Calculated properties

[DFT (r2SCAN)] TaNiAl (space group Cmcm): density = 10.66 g/cc, decomposition energy ΔEd (compound minus competing phases) = -1 meV per atom, cohesive energy = 5.89 eV per atom, density of states at the Fermi level = 0.48 per eV per atom